Crystal; Symmetry; System; Theory; Remark; Formation energy [eV]
monoclinic PdPtBa4Br2; P2/m; neutral Ba vacancy (V_Ba) (next to 3 Br, 1 Pd and 2 Pt), 32-atom cell, chemical potentials of the pure elements; hybrid DFT (HSE06); doubtful: it includes the strain energy of another functional's geometry; 2.1
tetragonal GaIn2Zr; P4/mmm; neutral In vacancy (V_In), 32-atom cell, chemical potentials of the pure elements; r2SCAN+SOC; doubtful: it includes the strain energy of another functional's geometry; 0.6